Computed values

Crystal	Space group	System	Theory	Remark	Result
KSiAsTe	Pca21, no. 29	-	r²SCAN, of the electrons alone, at long wavelengths	-	birefringence 0.261; refractive index 2.492
HfTeO4	Pca21	-	r²SCAN+D4	-	bulk modulus 85 GPa
P4S6 (tetraphosphorus hexasulfide)	P21/c, no. 14	(011) surface	r²SCAN+rVV10	-	surface energy 0.16 J/m²
Bi3LuO6	P31c, no. 159	(20-21) surface	r2SCAN	perhaps lowered by a distortion	surface energy 0.24 J/m²
ScTi3Mo2C6	R-3m	-	r2SCAN	-	density 6.01 g/cm³; energy above competing phases 11 meV/atom; cohesive energy 6.95 eV/atom; states at Fermi level 0.37 per eV per atom
ZrRbCsTe3	P21/c, no. 14	-	r2SCAN	-	volume 40.7 Å³ per atom
AlInNa2Ge4	Cc, no. 9	temperature: 300	r²SCAN+rVV10	-	lattice thermal conductivity in its best direction at 300 K by the Boltzmann equation in r2SCAN 1.08 W/(m K); mean lattice thermal conductivity with one isotope of each element at 300 K by the Boltzmann equation in r2SCAN 0.98 W/(m K); share of the heat-carrying phonons' scattering that is by four-phonon collisions at 300 K by the Boltzmann equation in r2SCAN 18.3 %; free path beyond which half of the heat is carried at 300 K by the Boltzmann equation in r2SCAN 14.7 nm; lattice thermal conductivity along a at 300 K by the Boltzmann equation in r2SCAN 1.07 W/(m K); lattice thermal conductivity along b at 300 K by the Boltzmann equation in r2SCAN 0.92 W/(m K)
CuBO2	I-4m2	-	r2SCAN	-	shear modulus 85 GPa; Young's modulus 225 GPa
CuPt-ordered AlGaAs2	-	-	HSE06	-	lattice thermal conductivity in its best direction at 300 K by the Boltzmann equation in HSE06 46.44 W/(m K)
TiP2O6S	Fdd2, no. 43	-	r²SCAN+rVV10	-	density 2.75 g/cm³; energy above competing phases 107 meV/atom; cohesive energy 5.54 eV/atom
Sc2Zn4AgNaO8	P63/mmc, no. 194	-	HSE06	-	calculated least direct gap 2.81 eV
Hg-1234 (HgCu4Ca3Ba2O10)	-	-	r²SCAN+U	-	density 5.88 g/cm³; energy above competing phases 6 meV/atom
Ba4HfTi3O12	R3m	-	r2SCAN	-	bulk modulus 136 GPa
HgAsP	P41212, no. 92	temperature: 300	Boltzmann equation in r²SCAN	-	mean width of the phonons, as a share of their frequency, at 300 K by the Boltzmann equation in r2SCAN 2.87 %; share of the lattice thermal conductivity that is tunnelling between modes at 300 K by the Boltzmann equation in r2SCAN 11.91 %
IrV6Si	P-4m2, no. 115	(211) surface	r2SCAN	-	surface energy 2.98 J/m²
Ti11Sc4MgN17	P1, no. 1	wavelength: 633, thickness: 10	r²SCAN, from the optical spectrum	-	plasma energy of the free electrons 2.86 eV